First-principles data

formula & space group & system & method & remark & result \\
\hline
hafnium zirconate & Pc & rhodium dopant on a hafnium site, total magnetic moment 1 μB for q = -2 and 0 μB for q = -3, metastable configuration at q = -3 & DFT-HSE06 & - & transition level above valence band (-2/-3) 4.61 eV; transition level below conduction band (-2/-3) 1.01 eV \\
a single Cu adatom on two layers of pseudomorphic Cu on W(110) & - & - & RPBE & the same calculation in r2SCAN+rVV10 missed its lab check on metal adatoms; a lower site may have been missed; the adatom is partly embedded, or the surface buckles under it; the added element's arrangement is assumed & adsorption energy from the free atom (negative if bound) -2.451 eV \\
the reactant complex of the gas-phase protolysis In(CH3)2(NH2) + NH3 → In(CH3)(NH2)2 + CH4 & - & singlet & PBE0-D3(BJ)//ωB97X-D3(BJ) & not checked against measurements & enthalpy at 298 K relative to the separated reactants -60.9 kJ/mol \\
a-In-Ga-O (cation ratio In:Ga = 3:1) & - & In atom (neighbours O at 2.05, 2.11, 2.11, 2.12 and 2.47 Å; nearest metal Ga at 3.35 Å; 2.91 Å from the defect) at interstitial H (charge +1; as a hydroxyl; nearest metals Ga at 2.4 Å, In at 2.6 Å, In at 2.7 Å, In at 2.9 Å and In at 3.1 Å) & DFT-r2SCAN & such values missed their lab check, which had only other elements; a learned potential made the glass & quadrupole coupling C_Q of ¹¹⁵In 229 MHz; field-gradient asymmetry η 0.68 \\
dimolybdenum nitride & I4₁/amd & interstitial antimony & DFT-r2SCAN & not checked against measurements; the host's order may not be its lowest; the perfect host can distort, which makes this less sure; the ideal crystal is unstable in this method & solution energy (against bulk Sb) 7.39 eV \\
TiN(100) (bare) & - & band of the antisymmetric Hf-Cl stretch of Cl bonded to Hf and Ti (one mode per cell) at the reacting site after the step HfCl4 → HfCl3* + Cl*, 1.2 nm² surface cell & r2SCAN+rVV10 & such values missed their lab check in r2SCAN+rVV10; the product may have lower forms & harmonic wavenumber 353 cm-1 \\
am-Ga₂O₃ & - & Ga atom (bonded to 4 O at 1.82 to 1.85 Å), pristine, quenched model 8 & DFT-r2SCAN & such values missed their lab check; a learned potential made the glass & quadrupole coupling C_Q of ⁷¹Ga -12.1 MHz; field-gradient asymmetry η 0.22 \\
N diffusion along the coincidence interface of Ru(0001) with Ta-terminated WC-type TaN(0001) & - & matched at 16:13 surface cells, rotated by 13.9°, TaN strained by 2.2% and 2.2% & DFT-PBEsol & the same calculation in r2SCAN missed its lab check; an idealized interface & segregation energy from its most stable site in bulk Ru (negative if bound) -3.03 eV \\
titanium carbosilicide & P6₃/mmc & germanium diffusion by exchange with a vacancy, substitutional on the Si site, paired with V_Si & optB86b-vdW on r2SCAN geometries & the same calculation in r2SCAN missed its lab check & activation energy of diffusion at a fixed vacancy concentration 0.73 eV \\
the gas-phase ligand exchange Ti(N(CH3)2)3Cp + AlCl3 → Ti(N(CH3)2)3Cl + AlCpCl2 & - & - & PW6B95-D3(BJ)//ωB97X-D3(BJ) & not checked against measurements & reaction enthalpy at 298 K -4.3 kJ/mol \\
ScAl & Pm-3m & Au on Al's site, rich limits set by the pure elements or spontaneous vacancies, ignoring other compounds & RPBE on r2SCAN geometries & not checked against measurements & solution energy (Sc-rich, Au from bulk Au) -1.34 eV; solution energy (Al-rich, Au from bulk Au) -0.48 eV \\
amorphous In-Ga-Zn oxide (In:Ga:Zn = 4:1:1) & - & O atom (bonded to 3 In and 1 Zn at 1.94 to 2.20 Å), defect-free, quenched sample 7 & DFT-r2SCAN & such values missed their lab check; a learned potential made the glass & quadrupole coupling C_Q of ¹⁷O -2.78 MHz; field-gradient asymmetry η 0.63 \\